Formula, Symmetry, Method, Electron density of states mass [m_e], Effective density of conduction states at 300 K [per cm³], Distance to the next conduction band of its spin [eV], Hole mass [m_e], Hole density of states mass [m_e], Effective density of valence states at 300 K [per cm³]
CaMnGeO4, Pnma, r2SCAN+U, 0.43, 7e+18, 1.10, 13, 16, 1.6e+21